Computed values

compound & symmetry & theory & remark & result & lab value \\
\hline
Rb$_2$SrF$_2$I$_2$ & I4/mmm & DFT (PBEsol) & - & Debye temperature from elastic wave velocities 175.7 K & - \\
VTi2Si2C5 & P3m1 & DFT (PBEsol) & - & Debye temperature from elastic wave velocities 604.5 K; spin polarisation near the Fermi level 7.79 % & - \\
AgNa$_4$Cl$_5$ & Immm & DFT (PBEsol) & - & Debye temperature from elastic wave velocities 259.7 K & - \\
Au$_3$Li$_7$ & C2/m & r2SCAN meta-GGA & - & Debye temperature from elastic wave velocities 177.9 K & - \\
Ti$_2$InGe & P4/mmm & r2SCAN meta-GGA & - & Debye temperature from elastic wave velocities 310.2 K & - \\
VCuSn$_2$ & P4/mmm & optB88-vdW & not the ground state; doubtful & Debye temperature from elastic wave velocities 205.5 K & - \\
Cr$_6$C$_5$ & C2/m & r2SCAN meta-GGA & - & Debye temperature from elastic wave velocities 742.2 K & - \\
PdAg2Sn4 & C2/m & HSE06 hybrid DFT & - & Debye temperature from elastic wave velocities 200.5 K & - \\
Hf2FePdP2 & P-4m2 & DFT (PBEsol) & - & Debye temperature from elastic wave velocities 338.6 K & - \\
Mg$_5$BeSSe$_5$ & R3 & DFT (PBEsol) & - & Debye temperature from elastic wave velocities 274.0 K & - \\
ordered Ge$_{0.2}$Si$_{0.8}$ & I4$_1$/amd & r2SCAN meta-GGA & - & Debye temperature from elastic wave velocities 567.7 K & - \\
BaLuTe$_2$Cl & P4/mmm & DFT (PBEsol) & - & Debye temperature from elastic wave velocities 201.8 K & - \\
RbMg$_4$PAs$_2$ & P4/mmm & AM05 & - & Debye temperature from elastic wave velocities 253.9 K & - \\
LuRu$_2$BP & Cmcm & DFT (PBEsol) & - & Debye temperature from elastic wave velocities 377.6 K & - \\
MgCd$_2$SSe$_2$ & Imm2 & DFT (PBEsol) & - & Debye temperature from elastic wave velocities 209.1 K; orientationally averaged effective hole mass (harmonic average) 0.279 m_0 & - \\
CV$_2$ & P$\bar{3}$m1 & r2SCAN meta-GGA & - & Debye temperature from elastic wave velocities 671.1 K & CV2 (phase not stated): Debye temperature = 490 K (calorimetric, low-temperature specific heat) \\